{"compound": "amorphous InGaZnO₄ quenched at 3 K/ps", "system": "Zn atom (bonded to 5 O; 3.68 Å from the defect) at interstitial H (charge +1; as a hydroxyl; nearest metals In at 2.6 Å, Zn at 2.6 Å, In at 2.6 Å, Ga at 2.7 Å and Zn at 2.9 Å)", "method": "r2SCAN", "remark": "not checked against measurements; a learned potential made the glass; includes a lasting rearrangement of the glass; without the cell's charged background, about 0.2 eV higher per unit of positive charge; with the core hole its sign may differ", "initial-state Zn 1s binding energy relative to the average for zinc in the defect-free film [eV]": -0.24, "initial-state contribution to the Zn 1s binding energy shift, referenced to the same atom with no defect present [eV]": 0.03}